At the LAK on r2SCAN geometries level, an O atom (bonded to 1 In, 1 Ga and 1 Zn; to 1 In, 1 Ga and 2 Zn without the defect; 2.88 Å from the defect) at interstitial H (charge -1; as H on metal; nearest metals Zn at 1.7 Å, Zn at 1.7 Å, Zn at 2.4 Å, Zn at 2.5 Å and Zn at 3.0 Å) in amorphous InGaZnO4 quenched at 270 K/ps (remark: such values missed their lab check; a learned potential made the glass; usually not the lowest form at this charge) shows a ¹⁷O quadrupole coupling constant (C_Q) of -4.22 MHz.